Computed values

| Crystal | System | Functional | Al-O bond length in the transition state (breaking bond) [angstrom] | Transition-state imaginary-mode wavenumber with immobile slab atoms, sign dropped [1/cm] | Bader charge on the adsorbate in the transition state (net) [e] | ZPE correction to Ea,fwd [eV] |
|---|---|---|---|---|---|---|
| the reaction Al(C2H5)2(dmap)* → Al(C2H5)2* + dmap* on Al-terminated Ni2Al3(10-11) | dmap: 1-dimethylamino-2-propoxide | rev-vdW-DF2 | 3.10 | 78 | -0.74 | -0.04 |